Relaxed structures from a DFT study of an ordered monolayer of the sulfonic acid C10H5F17O3S (R-SO3H → RSO3* + H*, R = 1H,1H,2H,2H-perfluorodecyl, H* on a surface anion) on bare MgO(100)

They can include metastable forms, forms that only their symmetry keeps from distorting, and reference structures, such as a clean host or a free molecule. Many lattices were held, and may come from another functional. Learned potentials proposed many of the starting structures, and made any amorphous part.

A slab (20 C, 34 F, 10 H, 18 Mg, 24 O and 2 S atoms), relaxed in rev-vdW-DF2 with the first 12 atoms held:
108
Lattice="5.9328 0 0 0 8.8991 0 0 0 42" pbc="T T F"
O 1.464 1.476 1
O 4.431 1.476 1
Mg 2.948 2.96 1.04
Mg 5.915 2.96 1.04
O 1.464 4.442 1
O 4.431 4.442 1
Mg 2.948 5.926 1.04
Mg 5.915 5.926 1.04
O 1.464 7.408 1
O 4.431 7.408 1
Mg 2.948 8.892 1.04
Mg 5.915 8.892 1.04
Mg 1.467 1.495 3.108
Mg 4.431 1.502 3.14
O 2.949 2.965 3.099
O 5.911 2.97 3.099
Mg 1.456 7.406 3.114
Mg 4.441 7.404 3.119
Mg 1.472 4.426 3.158
Mg 4.421 4.425 3.16
O 2.947 5.96 3.217
O 5.916 5.956 3.214
O 2.954 8.849 3.169
O 5.911 8.854 3.18
O 1.464 1.491 5.097
Mg 2.968 0.158 5.241
O 4.439 1.525 5.211
Mg 5.918 2.952 5.205
O 1.454 4.399 5.242
O 4.431 4.391 5.239
Mg 5.924 0.184 5.408
Mg 2.916 2.931 5.423
Mg 2.941 5.731 5.372
Mg 5.917 5.763 5.428
O 4.467 7.5 5.398
O 1.459 7.367 5.477
H 4.276 7.421 6.363
H 1.596 7.464 6.453
O 2.768 0.044 7.299
O 3.282 6.021 7.415
O 0.422 0.685 7.534
O 5.726 5.943 7.503
O 2.216 2.43 7.563
S 1.822 1.04 7.881
S 4.476 5.979 8.318
H 4.689 3.619 8.503
C 4.346 4.412 9.186
O 4.471 7.031 9.309
H 3.266 4.28 9.354
C 2.016 0.914 9.638
H 2.102 7.633 9.691
H 3.086 1.127 9.79
H 1.424 1.735 10.064
C 1.633 8.46 10.245
H 0.273 4.423 10.347
H 0.541 8.317 10.264
C 5.116 4.46 10.505
F 5.085 2.096 10.801
H 4.881 5.394 11.038
C 4.713 3.297 11.392
F 3.341 3.259 11.535
F 3.569 8.517 11.621
C 2.191 8.467 11.66
F 2.166 6.099 11.904
F 1.764 0.712 12.308
F 0.776 3.284 12.645
C 1.801 7.255 12.559
F 0.442 7.251 12.697
C 5.354 3.369 12.814
F 5.087 1.052 13.299
F 5.055 4.602 13.33
C 4.88 2.285 13.843
F 3.821 7.026 13.794
F 3.543 2.466 14.049
C 2.491 7.264 13.979
F 2.088 4.969 14.472
F 2.335 8.504 14.529
F 1.001 2.098 15.038
C 1.944 6.216 15.013
C 5.607 2.332 15.236
F 0.621 6.462 15.224
F 5.231 0.031 15.754
F 5.445 3.583 15.764
F 4.008 6.015 16.209
C 5.065 1.283 16.276
C 2.681 6.251 16.407
F 3.736 1.511 16.473
F 2.524 7.499 16.941
F 2.353 3.951 16.952
F 1.179 1.102 17.498
C 2.156 5.206 17.456
C 5.778 1.326 17.675
F 0.821 5.403 17.651
F 5.602 2.57 18.216
F 5.492 7.916 18.232
C 5.247 0.273 18.708
F 4.199 5.066 18.701
F 3.904 0.432 18.878
C 2.861 5.28 18.856
F 2.668 6.518 19.4
F 2.518 2.972 19.468
C 2.348 4.239 19.907
F 1.302 0.207 20.072
C 5.896 0.362 20.13
F 1.042 4.437 20.192
F 5.613 1.544 20.722
F 5.379 8.267 20.891
F 3.065 4.397 21.045

A slab (20 C, 34 F, 10 H, 18 Mg, 24 O and 2 S atoms), relaxed in rev-vdW-DF2 with the first 12 atoms held:
108
Lattice="5.9328 0 0 0 8.8991 0 0 0 42" pbc="T T F"
O 1.464 1.476 1
O 4.431 1.476 1
Mg 2.948 2.96 1.04
Mg 5.915 2.96 1.04
O 1.464 4.442 1
O 4.431 4.442 1
Mg 2.948 5.926 1.04
Mg 5.915 5.926 1.04
O 1.464 7.408 1
O 4.431 7.408 1
Mg 2.948 8.892 1.04
Mg 5.915 8.892 1.04
Mg 1.465 1.495 3.134
Mg 4.431 1.5 3.147
O 2.948 2.96 3.1
O 5.914 2.959 3.1
Mg 1.465 4.419 3.147
Mg 4.431 4.424 3.136
Mg 1.466 7.412 3.112
Mg 4.432 7.407 3.113
O 2.944 5.965 3.195
O 5.919 5.965 3.194
O 2.952 8.852 3.193
O 5.91 8.853 3.194
O 1.467 1.503 5.154
O 4.428 1.528 5.214
O 1.462 4.392 5.215
O 4.433 4.416 5.159
Mg 2.961 0.162 5.346
Mg 2.944 2.959 5.308
Mg 5.912 2.961 5.304
Mg 5.928 5.757 5.347
Mg 5.904 0.17 5.353
Mg 2.937 5.751 5.353
O 4.422 7.477 5.449
O 1.456 7.344 5.452
H 1.491 7.448 6.434
H 4.456 7.37 6.43
O 2.678 0.066 7.422
O 0.239 0.221 7.424
O 3.205 5.719 7.422
O 5.644 5.868 7.422
O 1.599 2.242 7.934
S 1.499 0.793 7.991
O 4.558 3.704 7.967
S 4.462 5.153 8.001
C 1.471 0.31 9.704
C 4.432 5.665 9.706
H 4.309 6.759 9.695
H 1.357 8.115 9.71
H 5.314 0.897 9.924
H 2.343 5.079 9.94
H 2.458 0.57 10.116
H 5.42 5.419 10.122
C 0.338 1.01 10.459
C 3.303 4.965 10.469
H 0.547 2.087 10.564
H 3.514 3.889 10.571
F 2.797 6.917 11.709
F 5.759 7.953 11.691
C 0.219 0.375 11.832
C 3.191 5.596 11.844
F 3.932 1.127 12.16
F 0.973 4.842 12.174
F 1.445 0.371 12.45
F 4.42 5.598 12.457
C 5.149 1.083 12.792
C 2.191 4.882 12.804
F 5.584 2.371 12.965
F 2.627 3.593 12.967
F 1.544 6.817 14.021
F 4.495 8.04 13.994
C 4.982 0.399 14.198
C 2.027 5.556 14.215
F 2.796 1.21 14.659
F 5.772 4.744 14.663
F 0.283 0.316 14.771
F 3.261 5.63 14.789
C 4.035 1.129 15.214
C 1.077 4.819 15.223
F 4.514 2.391 15.426
F 1.554 3.555 15.425
F 0.492 6.799 16.429
F 3.459 8.034 16.402
C 3.919 0.404 16.61
C 0.957 5.53 16.625
F 1.709 1.138 17.106
F 4.683 4.778 17.105
F 5.157 0.343 17.171
F 2.194 5.59 17.189
C 2.962 1.102 17.638
C 0 4.817 17.643
F 3.394 2.382 17.848
F 0.439 3.538 17.843
F 5.368 6.79 18.877
F 2.43 8.009 18.857
C 2.876 0.388 19.033
C 5.833 5.517 19.044
F 4.11 0.353 19.608
F 0.658 1.115 19.602
F 3.623 4.753 19.594
F 1.13 5.566 19.625
C 1.92 1.069 20.066
C 4.881 4.813 20.066
F 2.329 2.324 20.359
F 5.307 3.563 20.352
F 1.937 0.335 21.204
F 4.88 5.539 21.21

A slab (20 C, 34 F, 10 H, 18 Mg, 24 O and 2 S atoms), relaxed in rev-vdW-DF2 with the first 12 atoms held:
108
Lattice="5.9328 0 0 0 8.8991 0 0 0 42" pbc="T T F"
O 1.464 1.476 1
O 4.431 1.476 1
Mg 2.948 2.96 1.04
Mg 5.915 2.96 1.04
O 1.464 4.442 1
O 4.431 4.442 1
Mg 2.948 5.926 1.04
Mg 5.915 5.926 1.04
O 1.464 7.408 1
O 4.431 7.408 1
Mg 2.948 8.892 1.04
Mg 5.915 8.892 1.04
Mg 1.465 1.458 3.136
Mg 4.432 1.453 3.148
Mg 1.465 4.44 3.112
Mg 4.429 4.445 3.112
Mg 1.467 7.433 3.147
Mg 4.431 7.428 3.135
O 2.949 8.893 3.099
O 5.915 8.891 3.1
O 2.951 2.999 3.195
O 5.909 3 3.195
O 2.943 5.886 3.194
O 5.919 5.886 3.194
O 1.462 1.449 5.157
O 4.434 1.425 5.215
O 4.43 7.436 5.155
O 1.472 7.461 5.214
Mg 5.9 2.791 5.348
Mg 5.929 6.103 5.344
Mg 2.954 8.891 5.304
Mg 5.92 8.893 5.31
Mg 2.959 2.784 5.356
Mg 2.938 6.095 5.356
O 4.444 4.377 5.454
O 1.48 4.51 5.455
H 1.425 4.404 6.436
H 4.398 4.486 6.435
O 2.697 2.726 7.428
O 0.26 2.898 7.427
O 3.261 5.98 7.441
O 5.696 6.173 7.41
O 4.309 8.172 7.942
O 1.324 0.72 7.956
S 1.435 2.168 8.001
S 4.436 6.724 7.996
C 1.474 2.666 9.712
H 1.618 3.757 9.705
H 4.699 5.157 9.71
C 4.52 6.244 9.709
H 0.629 7.013 9.846
H 3.543 2.01 9.903
H 0.483 2.436 10.131
H 3.53 6.443 10.144
C 5.629 7.016 10.434
C 2.596 1.944 10.462
H 2.354 0.877 10.597
H 5.329 8.062 10.594
F 0.488 5.084 11.544
F 3.213 3.902 11.653
C 2.778 2.593 11.819
C 5.889 6.344 11.769
F 4.927 1.612 12.02
F 2.179 7.072 12.136
F 4.702 6.168 12.44
F 1.578 2.633 12.489
C 0.936 7.108 12.718
C 3.801 1.891 12.755
F 0.538 8.415 12.774
F 3.259 0.702 13.158
F 5.229 3.574 13.629
C 4.217 2.746 14.01
F 1.325 5.215 14.084
C 1.012 6.536 14.182
F 3.158 3.502 14.403
F 3.275 7.11 14.595
F 5.714 6.666 14.748
F 5.442 0.872 14.818
C 2.04 7.209 15.152
C 4.688 1.918 15.252
F 1.711 8.525 15.287
F 0.864 2.892 15.77
F 3.586 1.434 15.893
C 5.534 2.766 16.269
F 4.971 4.005 16.381
F 2.51 5.278 16.478
C 2.084 6.568 16.594
F 4.257 7.457 17.034
F 0.829 6.576 17.124
F 0.05 0.819 17.558
C 3.027 7.314 17.605
C 5.635 2.132 17.7
F 2.509 8.552 17.854
F 1.99 2.562 18.176
F 4.423 2.201 18.316
C 0.74 2.833 18.631
F 0.535 4.183 18.595
F 3.78 5.371 18.801
C 3.213 6.598 18.988
F 5.371 7.516 19.514
F 1.996 6.44 19.583
C 4.124 7.369 20.003
C 0.682 2.402 20.134
F 0.754 1.057 20.251
F 3.618 8.589 20.295
F 5.481 2.836 20.726
F 1.74 2.951 20.776
F 4.19 6.648 21.147

A slab (20 C, 34 F, 10 H, 21 Mg, 27 O and 2 S atoms), relaxed in rev-vdW-DF2 with the first 14 atoms held:
114
Lattice="-8.8991 2.9664 0 -2.9664 -5.9328 0 0 0 42" pbc="T T F"
O -4.468 -4.457 1
Mg -8.917 -2.973 1.04
Mg -5.951 -2.973 1.04
Mg -2.985 -2.973 1.04
O -10.401 -1.491 1
O -7.435 -1.491 1
O -4.468 -1.491 1
O -1.502 -1.491 1
Mg -8.917 -0.007 1.04
Mg -5.951 -0.007 1.04
Mg -2.985 -0.007 1.04
Mg -0.018 -0.007 1.04
O -7.435 1.476 1
O -4.468 1.476 1
Mg -4.472 -4.455 3.088
O -8.947 -2.959 3.147
O -5.926 -2.999 3.15
Mg -10.394 -1.484 3.087
Mg -7.442 -1.491 3.127
O -8.945 -0.013 3.144
O -5.942 -0.004 3.116
Mg -4.457 1.481 3.149
O -2.979 -5.888 3.211
O -2.991 -3.02 3.214
Mg -4.478 -1.504 3.161
Mg -1.499 -1.494 3.161
O -2.961 0.003 3.16
Mg -7.434 1.474 3.151
O -7.475 -1.481 5.123
O -4.508 -1.494 5.244
O -1.498 -1.485 5.167
Mg -5.957 -0.009 5.235
O -7.392 1.484 5.222
O -4.432 1.464 5.222
Mg -8.845 -3.069 5.312
Mg -3.094 -0.041 5.314
Mg -6.04 -2.868 5.397
Mg -2.968 -2.82 5.421
Mg -8.802 0.032 5.391
Mg -8.914 2.809 5.392
O -4.421 -4.383 5.583
O -10.459 -1.475 5.571
H -4.608 -4.572 6.535
H -10.289 -1.575 6.54
O -8.853 -2.781 7.421
O -2.796 0.005 7.42
O -0.436 -0.62 7.526
O -6.431 -2.332 7.572
O -8.086 -0.453 7.553
O -2.239 -2.382 7.659
S -7.792 -1.858 7.909
S -1.813 -0.995 7.932
H -4.912 -4.572 9.657
C -7.922 -1.917 9.69
C -1.833 -0.82 9.704
H -3.256 -5.225 9.809
H -7.019 0.059 9.779
H -8.981 -1.699 9.899
H -7.701 -2.948 10.001
H -2.87 -1.007 10.02
C -4.304 -5.366 10.12
H -1.187 -1.62 10.097
C -6.996 -0.888 10.343
H -5.959 -1.253 10.372
F -4.171 -2.871 11.477
C -4.394 -5.236 11.626
F -8.735 -0.04 11.707
C -7.472 -0.604 11.754
F -6.452 1.536 11.848
F -2.754 0.685 12.026
F -2.39 -4.06 12.053
C -3.745 -3.953 12.214
F -0.8 -0.374 12.222
F -7.581 -1.776 12.472
C -6.536 0.354 12.548
F -5.295 -0.225 12.563
F -2.647 -1.795 13.648
C -4.085 -3.688 13.729
F -5.286 -3.042 13.788
C -6.955 0.67 14.028
F -8.257 1.074 14.049
F -9.424 -2.946 14.139
F -4.194 -4.88 14.382
F -4.77 1.569 14.43
C -3.012 -2.823 14.468
F -1.925 -3.608 14.719
F -6.846 -0.483 14.749
C -6.088 1.8 14.701
F -4.289 -1.128 15.535
C -3.523 -2.218 15.823
F -1.353 -1.245 16.053
C -6.266 1.916 16.258
F -8.899 -1.654 16.387
F -4.291 -3.144 16.467
F -7.596 2.085 16.518
F -7.117 -2.955 16.624
C -2.369 -1.779 16.789
F -5.845 0.757 16.837
C -8.445 -2.825 16.917
F -2.893 0.5 17.239
F -1.911 -2.884 17.446
C -2.815 -0.717 17.848
F -4.044 -1.057 18.335
C -8.599 -2.731 18.475
F -8.026 -0.388 18.613
F -0.585 -0.387 18.651
F -9.908 -2.5 18.776
F -6.442 -1.851 19.045
F -8.21 -3.905 19.054
C -1.856 -0.569 19.07
C -7.761 -1.597 19.154
F -2.236 0.511 19.791
F -1.907 -1.657 19.868
F -8.085 -1.56 20.468

A slab (20 C, 34 F, 10 H, 21 Mg, 27 O and 2 S atoms), relaxed in rev-vdW-DF2 with the first 14 atoms held:
114
Lattice="-8.8991 2.9664 0 -2.9664 -5.9328 0 0 0 42" pbc="T T F"
O -4.468 -4.457 1
Mg -8.917 -2.973 1.04
Mg -5.951 -2.973 1.04
Mg -2.985 -2.973 1.04
O -10.401 -1.491 1
O -7.435 -1.491 1
O -4.468 -1.491 1
O -1.502 -1.491 1
Mg -8.917 -0.007 1.04
Mg -5.951 -0.007 1.04
Mg -2.985 -0.007 1.04
Mg -0.018 -0.007 1.04
O -7.435 1.476 1
O -4.468 1.476 1
O -8.917 -2.977 3.118
O -5.923 -2.968 3.142
Mg -10.388 -1.493 3.136
Mg -4.472 -1.482 3.092
Mg -1.484 -1.49 3.083
Mg -4.49 1.47 3.134
Mg -4.455 -4.47 3.163
O -2.983 -2.924 3.188
Mg -7.441 -1.48 3.153
O -8.931 0.019 3.157
O -5.94 -0.029 3.158
O -2.98 -0.048 3.2
O -0.047 -0.02 3.157
Mg -7.451 1.481 3.175
O -10.366 -1.474 5.135
O -4.467 -4.445 5.234
Mg -6.03 -3.027 5.226
O -7.385 -1.52 5.238
O -4.503 1.477 5.175
Mg -2.987 -3.101 5.312
Mg -8.911 -2.973 5.276
O -7.468 1.484 5.268
Mg -11.768 -2.914 5.439
O -4.426 -1.55 5.425
Mg -8.842 -0.105 5.427
Mg -6.035 0.073 5.358
Mg -2.973 0.143 5.355
O -1.485 -1.435 5.572
H -4.539 -1.416 6.399
H -1.641 -1.548 6.541
O -2.787 -3.053 7.449
O -5.603 -0.137 7.434
O -3.186 0.242 7.439
O -9.3 -0.636 7.496
O -11.033 -2.452 7.621
S -10.654 -1.06 7.926
O -7.678 -3.857 8.119
S -4.488 0.64 8.053
H -8.577 -1.67 9.615
H -4.012 -1.016 9.633
C -10.621 -0.881 9.703
C -4.374 0.019 9.726
H -5.677 -4.505 9.884
H -1.698 -2.759 9.857
H -2.673 -4.242 10.086
H -5.393 0.004 10.135
C -9.398 -1.565 10.342
C -3.435 0.917 10.538
H -9.656 -2.567 10.717
F -1.633 -0.591 10.906
F -8.421 0.5 11.017
H -6.974 -4.238 11.06
F -6.763 -1.728 11.518
C -8.912 -0.706 11.494
C -2.636 0.122 11.547
F -4.299 -3.875 11.963
F -3.428 -0.801 12.195
F -9.967 -0.413 12.336
C -7.781 -1.338 12.361
C -4.944 -4.896 12.622
F -6.331 0.497 12.777
F -11.685 -2.884 12.859
F -8.283 -2.464 12.952
F -5.966 -4.357 13.353
C -7.161 -0.367 13.442
C -3.914 -5.58 13.584
F -5.326 -1.764 14.016
F -1.479 -0.82 14.035
F -8.159 0.352 14.03
F -3.103 -3.485 14.395
C -6.349 -1.067 14.588
C -3.531 -4.705 14.833
F -10.198 -2.578 15.002
F -5.097 0.935 15.039
F -7.178 -1.933 15.24
F -4.657 -4.545 15.589
C -5.757 -0.08 15.665
C -11.314 -2.349 15.752
F -3.623 -1.093 15.988
F -8.806 2.397 16.248
F -6.8 0.44 16.372
F -10.197 -0.362 16.465
C -4.758 -0.761 16.671
C -10.896 -1.427 16.958
F -5.331 -1.9 17.163
F -6.82 -4.61 17.421
F -8.991 -2.806 17.397
F -3.114 -3.929 17.591
C -4.346 0.138 17.886
C -10.01 -2.152 18.027
F -2.108 -0.729 18.16
F -8.467 -0.373 18.538
F -10.778 -3.059 18.698
F -5.442 0.38 18.662
C -3.257 -0.48 18.826
C -9.36 -1.214 19.098
F -3.703 -1.625 19.386
F -10.303 -0.49 19.74
F -2.995 0.41 19.812
F -8.716 -1.987 20.002

A slab (20 C, 34 F, 10 H, 21 Mg, 27 O and 2 S atoms), relaxed in rev-vdW-DF2 with the first 14 atoms held:
114
Lattice="-8.8991 2.9664 0 -2.9664 -5.9328 0 0 0 42" pbc="T T F"
O -4.468 -4.457 1
Mg -8.917 -2.973 1.04
Mg -5.951 -2.973 1.04
Mg -2.985 -2.973 1.04
O -10.401 -1.491 1
O -7.435 -1.491 1
O -4.468 -1.491 1
O -1.502 -1.491 1
Mg -8.917 -0.007 1.04
Mg -5.951 -0.007 1.04
Mg -2.985 -0.007 1.04
Mg -0.018 -0.007 1.04
O -7.435 1.476 1
O -4.468 1.476 1
O -8.918 -2.969 3.118
Mg -10.383 -1.483 3.134
Mg -4.484 -1.49 3.082
Mg -1.499 -1.497 3.093
O -0.048 -0.012 3.144
Mg -4.482 1.477 3.135
Mg -4.477 -4.44 3.167
O -5.922 -2.962 3.158
O -2.991 -2.93 3.201
Mg -7.415 -1.496 3.169
O -2.986 -0.055 3.192
O -8.93 0.017 3.158
O -5.937 -0.034 3.152
Mg -7.425 1.467 3.152
O -4.507 1.453 5.136
O -4.465 -4.461 5.241
Mg -11.801 -2.922 5.23
O -10.372 -1.49 5.172
O -7.477 1.506 5.234
Mg -8.924 -2.971 5.274
O -7.395 -1.499 5.253
Mg -8.83 -0.089 5.335
Mg -2.979 0.123 5.312
Mg -2.992 -3.121 5.38
Mg -6.068 -3.031 5.429
O -1.539 -1.427 5.427
Mg -6.027 0.092 5.431
O -4.479 -1.542 5.59
H -1.442 -1.56 6.402
H -4.339 -1.426 6.56
O -9.192 0.033 7.374
O -3.141 0.121 7.439
O -2.724 -3.143 7.504
O -6.817 -3.461 7.567
O -5.538 0.601 7.551
S -4.185 1.077 7.92
S -10.323 -0.675 8.049
O -10.196 -2.122 8.09
H -5.198 -3.879 9.577
H -1.41 -1.925 9.637
H -8.083 -0.443 9.635
C -10.23 -0.054 9.719
C -4.151 1 9.707
H -4.027 -0.066 9.949
H -5.151 1.315 10.038
C -6.013 -4.049 10.299
H -2.201 -3.409 10.262
C -8.909 -0.49 10.364
H -6.417 -3.061 10.566
H -8.99 -1.523 10.738
F -8.175 1.674 11.024
F -1.533 0.26 11.132
C -5.398 -4.698 11.524
C -8.565 0.438 11.512
F -6.358 -0.433 11.609
F -3.941 -2.817 11.665
F -9.668 0.64 12.315
F -3.39 0.605 12.291
C -7.415 -0.083 12.421
C -4.664 -3.684 12.453
F -2.549 -4.682 12.826
F -6.102 1.856 12.818
F -7.855 -1.217 13.046
F -5.625 -2.959 13.093
C -3.685 -4.326 13.497
C -6.887 0.953 13.482
F -4.265 -5.449 14.012
F -7.945 1.618 14.032
F -5.094 -0.476 14.135
F -2.904 -2.177 14.187
C -3.316 -3.376 14.694
C -6.074 0.312 14.661
F -7.618 -3.707 14.935
F -9.975 -1.215 14.916
F -4.448 -3.189 15.435
F -6.935 -0.462 15.384
C -2.197 -3.923 15.649
C -5.413 1.343 15.643
F -3.347 0.256 16.113
F -2.648 -5.087 16.205
F -1.1 -1.893 16.253
F -6.416 2.023 16.269
C -4.488 0.685 16.731
C -1.787 -2.936 16.806
F -8.783 -1.332 17.311
F -5.122 -0.391 17.283
F -6.582 -3.107 17.363
F -2.907 -2.449 17.418
C -7.054 -4.273 17.892
C -9.791 -0.634 17.908
F -4.787 -5.027 18.225
F -8.236 1.167 18.286
F -10.557 -1.493 18.641
F -8.158 -4.009 18.65
C -5.959 -4.822 18.863
C -9.121 0.363 18.91
F -3.401 -0.047 19.429
F -1.155 -1.843 19.524
F -5.759 -3.909 19.841
F -8.46 -0.356 19.847

A slab (10 C, 17 F, 5 H, 12 Mg, 15 O and 1 S atoms), relaxed in rev-vdW-DF2 with the first 8 atoms held:
60
Lattice="2.9664 5.9328 0 -5.9328 0 0 0 0 42" pbc="T T F"
O -4.468 1.476 1
O -1.502 1.476 1
Mg -2.985 2.96 1.04
Mg -0.018 2.96 1.04
O -1.502 4.442 1
O 1.464 4.442 1
Mg -0.018 5.926 1.04
Mg 2.948 5.926 1.04
Mg -4.463 1.481 3.145
Mg -1.505 1.481 3.07
O -2.965 0.007 3.157
O -0.04 0.003 3.154
O -0.036 2.942 3.161
O -2.964 2.952 3.163
Mg -1.489 4.429 3.16
Mg 1.453 4.446 3.163
O -4.464 1.462 5.151
Mg -3.044 3.029 5.335
O -1.497 4.392 5.253
O 1.457 4.505 5.262
Mg -2.918 5.873 5.251
Mg 0.068 3 5.393
Mg -0.108 5.877 5.363
O -1.487 1.427 5.543
H -1.504 1.57 6.52
O -3.146 2.766 7.403
O 0.358 2.337 7.52
O -3.931 0.456 7.711
S -4.22 1.883 7.937
H 1.74 4.296 9.219
C -4.164 2.165 9.699
H -3.129 1.934 9.993
C 1.386 3.618 10.012
H 0.294 3.729 10.092
H -4.841 1.44 10.172
F -1.191 0.425 10.816
F -2.517 4.109 11.138
C -3.89 4.048 11.306
C 1.562 5.44 11.824
F 0.215 5.357 12.04
F -4.136 3.12 12.299
F -5.311 0.242 12.813
F -1.135 2.338 12.767
C -0.692 0.031 13.122
C -1.274 1.364 13.714
F -2.599 1.186 13.981
F 2.189 4.998 14.082
F -0.896 4.176 14.662
F 0.768 1.954 14.817
C -0.57 1.837 15.043
C -1.092 3.208 15.607
F -2.428 3.093 15.86
F -0.783 0.879 15.994
F -3.81 0.1 16.662
F 0.939 3.891 16.67
C -0.385 3.681 16.924
C -0.948 5.008 17.537
F -0.506 2.717 17.882
F -2.24 4.871 17.902
F -0.218 5.306 18.637

A slab (10 C, 17 F, 5 H, 12 Mg, 15 O and 1 S atoms), relaxed in rev-vdW-DF2 with the first 8 atoms held:
60
Lattice="5.9328 0 0 0 5.9328 0 0 0 42" pbc="T T F"
O 1.464 1.476 1
O 4.431 1.476 1
Mg 2.948 2.96 1.04
Mg 5.915 2.96 1.04
O 1.464 4.442 1
O 4.431 4.442 1
Mg 2.948 5.926 1.04
Mg 5.915 5.926 1.04
Mg 1.472 1.48 3.146
Mg 4.425 4.44 3.06
Mg 4.427 1.478 3.184
O 2.975 2.97 3.164
O 5.888 2.974 3.161
Mg 1.475 4.44 3.152
O 2.973 5.914 3.164
O 5.888 5.912 3.152
Mg 0.039 0.044 5.242
O 1.449 1.479 5.219
O 1.462 4.441 5.152
O 4.444 1.478 5.303
Mg 2.896 2.892 5.343
Mg 2.859 0.044 5.42
Mg 0.06 2.93 5.356
O 4.469 4.483 5.544
H 4.42 4.354 6.522
O 2.864 3.216 7.441
O 2.231 5.586 7.506
O 0.474 3.806 7.678
S 1.871 4.209 7.934
H 3.809 5.476 9.332
C 2.052 4.239 9.713
H 1.894 3.212 10.073
C 3.417 4.814 10.121
H 1.222 4.871 10.063
H 4.15 4.013 10.299
F 5.119 1.114 10.892
F 2.396 0.771 11.139
C 3.265 5.647 11.375
C 4.61 0.319 11.891
F 5.477 5.209 12.093
F 2.71 4.891 12.383
F 0.475 2.561 12.789
F 3.677 2.221 12.969
C 4.515 1.166 13.209
C 5.881 1.736 13.742
F 0.8 0.691 13.947
F 3.976 0.379 14.183
F 1.671 3.999 14.695
F 4.886 3.578 14.897
C 5.755 2.541 15.091
C 1.178 3.13 15.623
F 2.067 2.105 15.788
F 5.25 1.709 16.047
F 2.917 5.402 16.644
F 0.186 4.93 16.851
C 1.066 3.895 16.987
C 2.413 4.5 17.511
F 3.331 3.531 17.722
F 0.61 3.044 17.95
F 2.166 5.123 18.686

A slab (10 C, 17 F, 5 H, 12 Mg, 15 O and 1 S atoms), relaxed in rev-vdW-DF2 with the first 8 atoms held:
60
Lattice="5.9328 0 0 0 5.9328 0 0 0 42" pbc="T T F"
O 1.464 1.476 1
O 4.431 1.476 1
Mg 2.948 2.96 1.04
Mg 5.915 2.96 1.04
O 1.464 4.442 1
O 4.431 4.442 1
Mg 2.948 5.926 1.04
Mg 5.915 5.926 1.04
Mg 4.427 1.482 3.147
Mg 1.471 4.438 3.06
Mg 1.47 1.48 3.184
O 0.008 2.974 3.163
O 2.923 2.97 3.166
Mg 4.425 4.438 3.152
O 0.011 5.912 3.15
O 2.923 5.914 3.162
O 4.431 4.453 5.15
Mg 5.862 0.042 5.237
O 4.445 1.469 5.218
O 1.458 1.473 5.302
Mg 3.04 0.037 5.388
Mg 3.002 2.893 5.351
Mg 5.837 2.922 5.384
O 1.468 4.495 5.551
H 1.426 4.369 6.53
O 3.152 3.141 7.448
O 5.576 3.612 7.477
O 3.909 5.472 7.679
S 4.223 4.052 7.926
H 5.368 2.002 9.265
C 4.29 3.856 9.7
H 4.961 4.661 10.036
C 4.816 2.467 10.097
H 3.28 4.057 10.086
H 3.992 1.797 10.38
F 1.106 0.661 10.806
F 0.926 3.391 10.895
C 5.768 2.614 11.265
C 0.392 1.263 11.815
F 5.252 0.463 12.113
F 5.144 3.278 12.299
F 2.391 2.151 12.749
F 2.62 5.349 12.696
C 1.312 1.375 13.083
C 1.847 0.011 13.654
F 0.781 5.14 13.927
F 0.607 1.995 14.07
F 4.084 4.187 14.591
F 3.746 1 14.725
C 2.697 0.161 14.974
C 3.269 4.741 15.533
F 2.225 3.892 15.771
F 1.906 0.714 15.938
F 5.518 2.963 16.527
F 5.146 5.715 16.656
C 4.089 4.876 16.861
C 4.671 3.529 17.411
F 3.684 2.653 17.698
F 3.29 5.395 17.838
F 5.353 3.799 18.548

A slab (10 C, 17 F, 5 H, 12 Mg, 15 O and 1 S atoms), relaxed in rev-vdW-DF2 with the first 8 atoms held:
60
Lattice="2.9664 5.9328 0 -5.9328 0 0 0 0 42" pbc="T T F"
O -4.468 1.476 1
O -1.502 1.476 1
Mg -2.985 2.96 1.04
Mg -0.018 2.96 1.04
O -1.502 4.442 1
O 1.464 4.442 1
Mg -0.018 5.926 1.04
Mg 2.948 5.926 1.04
Mg -4.467 1.484 3.148
Mg -1.501 1.483 3.068
O -2.963 0.006 3.153
O -0.037 0.008 3.154
O -2.966 2.946 3.163
O -0.037 2.946 3.164
Mg -1.503 4.426 3.159
Mg 1.468 4.443 3.161
O -4.466 1.456 5.162
O -1.502 4.396 5.25
O 1.467 4.509 5.249
Mg -2.907 5.875 5.29
Mg -0.091 5.875 5.277
Mg -3.059 3.016 5.388
Mg 0.054 3.021 5.366
O -1.502 1.422 5.551
H -1.489 1.58 6.526
O 0.21 2.679 7.433
O -3.254 2.61 7.467
O -4.561 0.539 7.87
S -4.514 2 7.981
H 0.882 4.48 9.324
C -4.541 2.392 9.718
H -3.344 4.216 9.792
C 1.551 3.894 9.975
H 0.425 2.013 10.084
H -3.734 1.807 10.181
F -1.886 0.579 11.025
C 1.168 4.165 11.415
F -0.2 3.994 11.569
C 1.51 5.587 11.951
F -3.063 5.697 12.048
F -4.14 3.255 12.244
F -3.434 0.288 13.123
F -1.269 2.207 13.241
C 0.849 5.918 13.339
C -1.467 1.178 14.115
F 0.928 4.812 14.13
F -0.259 0.774 14.609
F -3.359 2.464 14.803
C -2.352 1.697 15.309
F -0.656 3.341 15.683
F -2.898 0.628 15.961
C -1.544 2.549 16.351
F -2.857 4.536 16.487
F -0.849 1.7 17.166
C -2.448 3.472 17.235
F -3.545 2.768 17.649
F -0.559 4.612 18.183
C -1.742 4.043 18.509
F -2.539 4.983 19.065
F -1.526 3.072 19.422
